Calculated properties

We ran r²SCAN on La3Ta2N6 (I4/mmm, tetragonal) and found that its occupation n_2p per N atom is 4.0 and its occupied N 2p band center relative to the Fermi level is -4.11 eV.

We ran r2SCAN+rVV10 on KYbAsS4 (P21/m, monoclinic) and found that its occupation n_3p per K atom is 6.0, its occupied K 3p band center relative to the valence band maximum is -15.01 eV, its occupation n_5d per Yb atom is 1.5, its occupation n_4f per Yb atom is 13.7, its occupied Yb 4f band center relative to the valence band maximum is -0.39 eV and its occupation n_4s per As atom is 0.6.

When BaHI3O9 (P21/c, monoclinic) is calculated with r²SCAN, the occupation n_2p per O atom is 5.0 and the occupied O 2p band center relative to the valence band maximum is -2.17 eV.

When BaSr8Ca2 (C2/m, monoclinic) is calculated with r²SCAN, the occupation n_5p per Ba atom is 6.0 and the occupied Ba 5p band center relative to the Fermi level is -14.79 eV.

When C7H6N2S2 (P21/c, monoclinic) is calculated with r2SCAN+rVV10, the occupation n_2p per C atom is 2.7, the occupied C 2p band center relative to the valence band maximum is -5.22 eV, the occupation n_1s per H atom is 0.6, the occupied H 1s band center relative to the valence band maximum is -6.46 eV, the occupation n_2p per N atom is 3.5 and the occupied N 2p band center relative to the valence band maximum is -6.10 eV.

When TaNb12Al3 (Pmmm, orthorhombic) is calculated with r²SCAN, the occupation n_5d per Ta atom is 3.9, the occupied Ta 5d band center relative to the Fermi level is -1.83 eV, the occupation n_4d per Nb atom is 4.3, the occupied Nb 4d band center relative to the Fermi level is -1.81 eV, the occupation n_3p per Al atom is 2.3 and the occupied Al 3p band center relative to the Fermi level is -2.41 eV.

We ran r2SCAN+rVV10 on MoO(P2O7) (C2/m, monoclinic) and found that its occupation n_4d per Mo atom is 3.4, its occupied Mo 4d band center relative to the valence band maximum is -4.93 eV, its occupation n_3p per P atom is 1.1, its occupied P 3p band center relative to the valence band maximum is -5.69 eV, its occupation n_2p per O atom is 4.9 and its occupied O 2p band center relative to the valence band maximum is -3.23 eV.

We ran r²SCAN on LaMnGe2 (Cmcm, orthorhombic) and found that its occupation n_4s per Ge atom is 1.4, its occupied Ge 4s band center relative to the Fermi level is -8.94 eV, its occupation n_4p per Ge atom is 3.0 and its occupied Ge 4p band center relative to the Fermi level is -3.11 eV.

We ran r²SCAN on BaCu5AuP2 (P4/mmm, tetragonal) and found that its occupation n_5p per Ba atom is 6.0, its occupied Ba 5p band center relative to the Fermi level is -13.79 eV, its occupation n_3d per Cu atom is 9.8, its occupied Cu 3d band center relative to the Fermi level is -2.99 eV, its occupation n_5d per Au atom is 9.8 and its occupied Au 5d band center relative to the Fermi level is -4.70 eV.

When CaPdPtSi2 (I-4m2) is calculated with r²SCAN, the occupation n_4d per Pd atom is 9.3, the occupied Pd 4d band center relative to the Fermi level is -4.04 eV, the occupation n_5d per Pt atom is 9.1, the occupied Pt 5d band center relative to the Fermi level is -4.27 eV, the occupation n_3p per Si atom is 3.1 and the occupied Si 3p band center relative to the Fermi level is -3.88 eV.

We ran r²SCAN on ZnO2 (Pa-3) and found that its occupation n_3d per Zn atom is 9.9, its occupied Zn 3d band center relative to the valence band maximum is -5.28 eV, its occupation n_2p per O atom is 4.6 and its occupied O 2p band center relative to the valence band maximum is -4.60 eV.

When Ba2SeS (I41/amd) is calculated with r2SCAN+rVV10, the occupation n_5p per Ba atom is 6.0, the occupied Ba 5p band center relative to the valence band maximum is -11.75 eV, the occupation n_4p per Se atom is 5.5, the occupied Se 4p band center relative to the valence band maximum is -0.77 eV, the occupation n_3p per S atom is 5.5 and the occupied S 3p band center relative to the valence band maximum is -0.86 eV.

We ran r²SCAN on TmRh3C (Pm-3m) and found that its occupation n_5d per Tm atom is 1.9, its occupied Tm 5d band center relative to the Fermi level is -3.34 eV, its occupation n_4d per Rh atom is 8.1, its occupied Rh 4d band center relative to the Fermi level is -3.03 eV, its occupation n_2p per C atom is 3.1 and its occupied C 2p band center relative to the Fermi level is -6.08 eV.

We ran r²SCAN on Mn4Al3 (C2/m, monoclinic) and found that its occupation n_3d per Mn atom is 5.7, its occupied Mn 3d band center relative to the Fermi level is -3.02 eV, its occupation n_3p per Al atom is 2.6 and its occupied Al 3p band center relative to the Fermi level is -3.75 eV.

When Am2O2(SO4) (C2/c, monoclinic) is calculated with r²SCAN, the occupation n_6d per Am atom is 1.1, the occupied Am 6d band center relative to the Fermi level is -4.85 eV, the occupation n_5f per Am atom is 6.2, the occupied Am 5f band center relative to the Fermi level is -0.90 eV, the occupation n_3p per S atom is 1.2 and the occupied S 3p band center relative to the Fermi level is -9.10 eV.

When Mg2InVN4 (Pmn21, orthorhombic) is calculated with r²SCAN, the occupation n_5s per In atom is 0.8, the occupied In 5s band center relative to the valence band maximum is -6.44 eV, the occupation n_5p per In atom is 1.0, the occupied In 5p band center relative to the valence band maximum is -2.86 eV, the occupation n_3d per V atom is 3.1 and the occupied V 3d band center relative to the valence band maximum is -2.60 eV.

When Mn3GaC2 (P63/mmc, hexagonal) is calculated with r²SCAN, the occupation n_3d per Mn atom is 5.6, the occupied Mn 3d band center relative to the Fermi level is -3.05 eV, the occupation n_4s per Ga atom is 1.2, the occupied Ga 4s band center relative to the Fermi level is -6.72 eV, the occupation n_4p per Ga atom is 2.3 and the occupied Ga 4p band center relative to the Fermi level is -3.77 eV.

When Mn3Te2Se2 (C2/m, monoclinic) is calculated with r²SCAN, the occupation n_4p per Se atom is 4.8 and the occupied Se 4p band center relative to the Fermi level is -3.16 eV.

We ran r2SCAN+U on TiVO3 (R3c) and found that its occupation n_3d per Ti atom is 2.0, its occupied Ti 3d band center relative to the valence band maximum is -5.41 eV, its occupation n_3d per V atom is 3.4, its occupied V 3d band center relative to the valence band maximum is -1.73 eV, its occupation n_2p per O atom is 5.0 and its occupied O 2p band center relative to the valence band maximum is -5.40 eV.

When Sr2Rh3CuGa4 (P-4m2) is calculated with r²SCAN, the occupation n_4d per Rh atom is 8.5, the occupied Rh 4d band center relative to the Fermi level is -2.36 eV, the occupation n_3d per Cu atom is 9.7, the occupied Cu 3d band center relative to the Fermi level is -3.34 eV, the occupation n_4s per Ga atom is 1.3 and the occupied Ga 4s band center relative to the Fermi level is -6.70 eV.

We ran r²SCAN on YTiPd6 (P4/mmm) and found that its occupation n_4d per Y atom is 2.0, its occupied Y 4d band center relative to the Fermi level is -2.82 eV, its occupation n_3d per Ti atom is 2.6, its occupied Ti 3d band center relative to the Fermi level is -2.50 eV, its occupation n_4d per Pd atom is 9.3 and its occupied Pd 4d band center relative to the Fermi level is -2.90 eV.

We ran r²SCAN on NiRh3Zn4 (P4/mmm) and found that its occupation n_3d per Ni atom is 9.1, its occupied Ni 3d band center relative to the Fermi level is -1.50 eV, its occupation n_4d per Rh atom is 8.7, its occupied Rh 4d band center relative to the Fermi level is -2.00 eV, its occupation n_3d per Zn atom is 10 and its occupied Zn 3d band center relative to the Fermi level is -6.86 eV.

We ran r²SCAN on PdV3O9 (C2/c, monoclinic) and found that its occupation n_4d per Pd atom is 7.9, its occupied Pd 4d band center relative to the valence band maximum is -3.58 eV, its occupation n_3d per V atom is 2.9, its occupied V 3d band center relative to the valence band maximum is -4.48 eV, its occupation n_2p per O atom is 4.7 and its occupied O 2p band center relative to the valence band maximum is -3.62 eV.

When LaNiCu2Zn (Imm2) is calculated with r²SCAN, the occupation n_3d per Cu atom is 9.8, the occupied Cu 3d band center relative to the Fermi level is -3.15 eV, the occupation n_3d per Zn atom is 10 and the occupied Zn 3d band center relative to the Fermi level is -7.38 eV.

We ran r²SCAN on Sr2CaZn (P4mm) and found that its occupation n_3d per Zn atom is 10 and its occupied Zn 3d band center relative to the Fermi level is -7.12 eV.

When Ba3Y2O5Br2 (I4/mmm, tetragonal) is calculated with r²SCAN, the occupation n_4p per Br atom is 5.7 and the occupied Br 4p band center relative to the valence band maximum is -2.04 eV.

When Sr3In2N4 (C2/c, monoclinic) is calculated with r²SCAN, the occupation n_5s per In atom is 0.9, the occupied In 5s band center relative to the valence band maximum is -5.76 eV, the occupation n_5p per In atom is 1.3, the occupied In 5p band center relative to the valence band maximum is -3.44 eV, the occupation n_2p per N atom is 4.5 and the occupied N 2p band center relative to the valence band maximum is -1.49 eV.

When pašavaite (Pd3Pb2Te2) is calculated with r²SCAN, the occupation n_4d per Pd atom is 9.3, the occupied Pd 4d band center relative to the Fermi level is -3.06 eV, the occupation n_6s per Pb atom is 1.9, the occupied Pb 6s band center relative to the Fermi level is -8.20 eV, the occupation n_6p per Pb atom is 2.0 and the occupied Pb 6p band center relative to the Fermi level is -3.10 eV.

When ordered TiPdAgIn0.5Al0.5 (P-4m2, tetragonal) is calculated with r²SCAN, the occupation n_5s per In atom is 1.2, the occupied In 5s band center relative to the Fermi level is -6.46 eV, the occupation n_5p per In atom is 2.7, the occupied In 5p band center relative to the Fermi level is -3.01 eV, the occupation n_3p per Al atom is 2.7 and the occupied Al 3p band center relative to the Fermi level is -3.23 eV.

When Lu2Co2Al (Immm) is calculated with r²SCAN, the occupation n_5d per Lu atom is 2.2, the occupied Lu 5d band center relative to the Fermi level is -2.33 eV, the occupation n_4f per Lu atom is 14, the occupied Lu 4f band center relative to the Fermi level is -4.56 eV, the occupation n_3d per Co atom is 7.9 and the occupied Co 3d band center relative to the Fermi level is -1.90 eV.

When Y2NiIn8 (P4/mmm, tetragonal) is calculated with r²SCAN, the occupation n_5p per In atom is 2.0 and the occupied In 5p band center relative to the Fermi level is -3.37 eV.

When KGeBrF2 (P21/m, monoclinic) is calculated with r2SCAN+rVV10, the occupation n_3p per K atom is 6.0, the occupied K 3p band center relative to the valence band maximum is -11.83 eV, the occupation n_4s per Ge atom is 1.6, the occupied Ge 4s band center relative to the valence band maximum is -4.63 eV, the occupation n_4p per Ge atom is 1.2 and the occupied Ge 4p band center relative to the valence band maximum is -3.01 eV.